First-principles data

r2SCAN gives an O atom (bonded to 1 In, 1 Ga and 2 Zn; 2.93 Å from the defect) at an O vacancy with one H 4.0 Å away (charge -1; as H on metal; the missing O was bonded to 2 In and 2 Zn; the metals nearest to the vacant site are Ga at 1.6 Å, In at 1.6 Å, Zn at 2.1 Å, Ga at 3.2 Å and Zn at 3.4 Å) in amorphous indium gallium zinc oxide with an atomic ratio of In:Ga:Zn = 3:1:1 (remark: not checked against measurements; a learned potential made the glass; it may ionize in a larger cell; metals trap two of the electrons, and in HSE06 such forms are almost never as stable as charge +1; without the cell's charged background, about 0.2 eV higher per unit of positive charge; with the core hole its sign may differ) an initial-state O 1s binding-energy shift (relative to its element's mean in the defect-free film) of -0.22 eV and an initial-state O 1s binding-energy shift (relative to the same atom without the defect) of -0.57 eV.

r2SCAN predicts that an O atom (bonded to 4 Zn; 3.30 Å from the defect) at an O vacancy (charge +2; the missing O was bonded to 1 In and 3 Zn; nearest metals Zn at 1.8 Å, In at 2.5 Å, Zn at 2.5 Å, Zn at 2.6 Å and In at 3.3 Å) in amorphous In-Zn oxide (In:Zn = 1:2) (remark: not checked against measurements; a learned potential made the glass; includes a lasting rearrangement of the glass; without the cell's charged background, about 0.2 eV higher per unit of positive charge; with the core hole its sign may differ) has an initial-state O 1s binding-energy shift (relative to its element's mean in the defect-free film) of 0.30 eV and an initial-state O 1s binding-energy shift (relative to the same atom without the defect) of 0.01 eV.